First-principles data

compound & symmetry & system & theory & result \\
\hline
half-Heusler MgCuSb & F-43m & (001)-plane biaxial strain: -1.5% & r2SCAN & lowest zone-centre optic mode frequency (negative when imaginary) 164.8 cm-1 \\
Mo1 Ni7 & P-6m2 & (0001)-plane biaxial strain: -0.5% & PBEsol & average volume per atom 11 Å^3/atom \\